MACE-MPA-0 (machine-learned potential) predicts that Pd1 Pt1 Rh1 Y1 in Pmmm, #47 has a Voigt–Reuss–Hill shear modulus of 56.20 GPa, a Hill Young's modulus E<sub>H</sub> of 148.4 GPa, a VRH Poisson's ratio of 0.320, a longitudinal wave velocity of the polycrystalline aggregate of 4.269 km s⁻¹, a polycrystalline shear wave velocity of 2.195 km s⁻¹ and a Debye temperature from elastic constants of 281.6 K.